Simulation summary

CaZr2Ru2 [I4/mmm, no. 139] by PET-OMat-S (machine-learned potential) (remark: without LO-TO splitting) -> highest-frequency Γ mode without LO–TO splitting 237 cm⁻¹
HfAl2 [P6/mmm, no. 191] by PET-OMat-S (machine-learned potential) -> frequency of the lowest Γ-point optical mode (negative values denote imaginary frequencies) 145.4 cm⁻¹
Zr2AgAl [P4/mmm, no. 123], uniaxial [110] strain of +1.5% by PBEsol -> Fermi-surface average of v_F 3.619 10⁵ m/s, E_strained − E_unstrained 1.235 meV per atom, uniaxial normal stress (compression negative) 1.584 GPa
Heusler MnPd2In by LDA -> net magnetic moment μ 0.99 Bohr magnetons per atom